crystal & symmetry & case & functional & result & lab value \\
\hline
TiSi & Cmmm & - & GGA-PBEsol & mean density of states in a window of roughly ±0.2 eV centred on E_F 0.568 states/eV per atom; mean Fermi speed 4.451 10⁵ m/s & - \\
(0001) W4Cr surface & R-3m & 9.0 Å thick film & GGA-PBE & mean density of states in a window of roughly ±0.2 eV centred on E_F 0.939 states/eV per atom & - \\
AlB2 & P6/mmm & - & LDA & mean density of states in a window of roughly ±0.2 eV centred on E_F 0.125 states/eV per atom & - \\
(001) Cu2Sb-type manganese aluminum germanide surface & - & 5.8 Å thick film & LDA & mean density of states in a window of roughly ±0.2 eV centred on E_F 0.539 states/eV per atom; near-E_F spin polarization 3.46 %; maximum local spin moment 2.038 μ_B & - \\
2H-TaS2 & P63/mmc & sheet, 2 layers & LDA & mean density of states in a window of roughly ±0.2 eV centred on E_F 0.720 states/eV per atom & - \\
Tl & P63/mmc & (0001) surface, 5.6 Å film & PBEsol+SOC & mean density of states in a window of roughly ±0.2 eV centred on E_F 1.002 states/eV per atom & - \\
(10-10) hexagonal nickel(II) sulfide surface & - & 11.8 Å thick film & GGA-PBE & mean density of states in a window of roughly ±0.2 eV centred on E_F 0.676 states/eV per atom & - \\
InBP2 & R3m & - & r2SCAN+rVV10 & mean density of states in a window of roughly ±0.2 eV centred on E_F 0.051 states/eV per atom & - \\
VAsBr & P3m1 & two-dimensional structure, 2-layer & MS2 & mean density of states in a window of roughly ±0.2 eV centred on E_F 0.461 states/eV per atom; near-E_F spin polarization 25.39 %; maximum local spin moment 1.102 μ_B & - \\
bcc iron & - & - & GGA-PBE & mean density of states in a window of roughly ±0.2 eV centred on E_F 0.959 states/eV per atom; mean Fermi speed 3.995 10⁵ m/s; near-E_F spin polarization 47.31 %; maximum local spin moment 2.216 μ_B & ordered moment 2.18 μB (for Fe, net of 3d and 4s parts, neutron diffraction) \\
TiMoN2 & P-3m1 & - & GGA-PBE & mean density of states in a window of roughly ±0.2 eV centred on E_F 0.275 states/eV per atom; mean Fermi speed 3.686 10⁵ m/s & - \\
(0001) dhcp cobalt surface & - & 4.0 Å thick film & r²SCAN & mean density of states in a window of roughly ±0.2 eV centred on E_F 0.602 states/eV per atom; near-E_F spin polarization -60.30 %; maximum local spin moment 1.838 μ_B & - \\